- planar-constrained hexagonal h-Ga0.75Sc0.25N with 16.7% of the cations replaced by Y, fully relaxed, single Ga28Sc12Y8N48 SQS: HSE06 on r²SCAN+rVV10 geometries (remark: this method missed its lab check) calculated bandgap energy (counting any defect levels) 2.4 eV
- rutile TiO2 supercell (8 formula units) with 2 In and 2 Sb substituting for Ti atoms, most stable configuration found, cell and ions fully relaxed, C2/m symmetry: DD-PBE0 on r²SCAN+rVV10 geometries (remark: not checked against measurements) calculated bandgap energy 3.5 eV
- polar orthorhombic (Pca21) Hf0.5Zr0.5O2 with La on 6.25% of the cation sites and compensating vacancies on 1.56% of the O sites, (001) film at +2% biaxial strain, one quasi-random Hf15Zr15La2O63 cell, uniform polarization reversal through the tetragonal structure: HSE06 on r²SCAN+rVV10 geometries (remark: the tetragonal structure is no minimum here, so the path may pass by others) calculated bandgap energy (at the transition state) 5.0 eV
- Ca-Ta co-doped wurtzite GaN with 16.7% Ca and 8.33% Ta on the cation sites, stress-free, single Ga36Ca8Ta4N48 special quasirandom structure, collective polarization reversal through the hexagonal-BN-like intermediate: HSE06 on r²SCAN+rVV10 geometries calculated bandgap energy (at the transition state) 2.3 eV
- polar orthorhombic (Pca21) HfO2 with Be on 3.12% of the cation sites and compensating vacancies on 1.56% of the O sites, (111) film, 0% epitaxial strain, one Hf31BeO63 SQS supercell: DFT-LDA (remark: not checked against measurements) calculated bandgap energy (counting any defect levels) 3.7 eV
- tetragonal ZrO2 (P42/nmc) whose O sites are 3.12% vacant, uncompensated, constrained to polar-phase (111) (ε_biaxial = -2%), own most stable orientation, Zr32O62 per cell: HSE06 on r²SCAN+rVV10 geometries (remark: not checked against measurements) calculated bandgap energy (counting any defect levels) 1.9 eV
- Pca2₁ ZrO2 with 12.5% La on cation sites and compensating vacancies on 3.12% of O sites, dopants filling adjacent cation planes perpendicular to the b axis in turn, Zr28La4O62 cell at zero stress, most favorable ferroelectric switching path found without constraints in 32 formula units: HSE06 on r²SCAN+rVV10 geometries calculated bandgap energy (at the transition state) 5.1 eV
- polar orthorhombic (Pca21) Hf0.5Zr0.5O2, (111) film, +3% epitaxial strain, one Hf16Zr16O64 SQS supercell: HSE06 on r²SCAN+rVV10 geometries (remark: not checked against measurements) calculated bandgap energy 5.6 eV
- ZrO2:Al,Nb (12.5 and 12.5 cat%, respectively) in the monoclinic P21/c phase, fully relaxed, single Zr24Al4Nb4O64 SQS: HSE06 on r²SCAN+rVV10 geometries (remark: not checked against measurements) calculated bandgap energy (counting any defect levels) 4.4 eV
- hexagonal NdInO3 with 4H stacking, P31c symmetry, under stress-free conditions: HSE06 on r²SCAN+rVV10 geometries (remark: not checked against measurements; the 4H hexagonal cell is probably only metastable; the 4H hexagonal cell's phonons weren't tested; 4f levels left out) calculated bandgap energy 4.4 eV
- Mg-Hf co-doped wurtzite AlN with 8.33% Mg and 8.33% Hf on the cation sites, (0001) film, 0% epitaxial strain, one Al40Mg4Hf4N48 SQS supercell: DFT-LDA (remark: the same calculation in HSE06 missed its lab check) calculated bandgap energy (counting any defect levels) 2.7 eV
- AcBbA BcCaB structure of bilayer α-In2Se3 with octahedral sides out and tetrahedral sides in, in-plane lattice strained -1% along both axes, site letters run upward, cations lowercase and anions uppercase: rev-vdW-DF2 (remark: not checked against measurements; a layer's own planes slip at some shifts, so it may keep its form only by symmetry) calculated bandgap energy 0.5 eV
- polar orthorhombic (Pca21) HfO2 with Al on 6.25% of the cation sites and compensating vacancies on 1.56% of the O sites, biaxially strained (-1%) (111) film, single Hf30Al2O63 SQS, coherent polarization reversal by exchange of the polar and nonpolar spacer layers: HSE06 on r²SCAN+rVV10 geometries (remark: another path to the same state is lower) calculated bandgap energy (at the transition state) 5.5 eV
- ZB AlN containing 4.17% lanthanum (cation basis), fully relaxed, single Al46La2N48 SQS: HSE06 on r²SCAN+rVV10 geometries (remark: this method missed its lab check) calculated bandgap energy (counting any defect levels) 4.1 eV
- bilayer of MoSSe (S-Mo-Se from the bottom) in AbA BcB stacking, site order: bottom to top, uppercase = anion: HSE06 on r²SCAN+rVV10 geometries (remark: not checked against measurements) calculated bandgap energy 1.3 eV
- B-doped wurtzite Al0.67Sc0.33N with B on 4.17% of cation sites, fully relaxed, single Al30Sc16B2N48 SQS: r²SCAN+rVV10 (remark: the same calculation in HSE06 missed its lab check) calculated bandgap energy (counting any defect levels) 3.1 eV
- ZrO2 in the antipolar Pbca structure with a cation-site Sn doping level of 12.5%, fully relaxed, single Zr28Sn4O64 SQS: HSE06 on r²SCAN+rVV10 geometries (remark: not checked against measurements) calculated bandgap energy (counting any defect levels) 5.3 eV
- a 4-layer stack of InSe in AbbA BaaB AbbA BaaB stacking, sites lettered from the bottom, anions in capitals: HSE06 on r²SCAN+rVV10 geometries (remark: not checked against measurements) calculated bandgap energy 1.5 eV
- polar orthorhombic (Pca21) Hf0.5Zr0.5O2 with Mg on 3.12% of the cation sites and compensating vacancies on 1.56% of the O sites, polar-phase (111) in-plane lattice, ε_∥ = 0%, this phase in its lowest-energy epitaxial orientation, single quasirandom Zr16Hf15MgO63 supercell: HSE06 on r²SCAN+rVV10 geometries (remark: not checked against measurements) calculated bandgap energy (counting any defect levels) 5.2 eV
- t-HfO2 (space group P42/nmc) co-doped with 6.25% Gd and 3.12% Si on cation sites plus 1.56% compensating V_O per O site, fully relaxed, single Hf29Gd2SiO63 SQS: HSE06 on r²SCAN+rVV10 geometries (remark: not checked against measurements; the tetragonal cell is distorted, and is tetragonal only on average; 4f levels left out) calculated bandgap energy (counting any defect levels) 6.0 eV
- P21/c monoclinic phase of Hf0.5Zr0.5O2 with Sr dopants at 6.25% of cation sites and charge-neutralizing O vacancies at 3.12% of sites, polar-phase (111) in-plane lattice, ε_∥ = 0%, this phase in its lowest-energy epitaxial orientation, single quasirandom Hf15Zr15Sr2O62 supercell: DFT (r2SCAN) (remark: not checked against measurements; the monoclinic phase is strongly distorted) calculated bandgap energy (counting any defect levels) 4.2 eV
- planar-constrained hexagonal h-GaN with 41.7% of the cations replaced by Sc, -1% biaxial strain relative to the wurtzite phase's (0001) plane, one Ga28Sc20N48 SQS cell: DFT-LDA (remark: the same calculation in HSE06 missed its lab check) calculated bandgap energy (counting any defect levels) 1.9 eV
- polar orthorhombic (Pca21) Hf0.5Zr0.5O2 with In on 6.25% of the cation sites and Ta on 6.25% of the cation sites, σ = 0, one Hf14Zr14In2Ta2O64 SQS supercell, coherent polarization reversal with polar/spacer layer exchange: HSE06 on r²SCAN+rVV10 geometries (remark: another path to the same state is lower) calculated bandgap energy (at the transition state) 5.8 eV
- a 5-layer stack of BN in Ab Bc Ca Ac Ca stacking, sites lettered from the bottom, anions in capitals: optB86b-vdW (remark: not checked against measurements) calculated bandgap energy 4.0 eV